First-principles data

trigonal RbAgNbBr6 (P-31c, #163) / r2SCAN+rVV10 / quadrupole coupling size (Br): 130 MHz / highest NQR line (Br): 66.8 MHz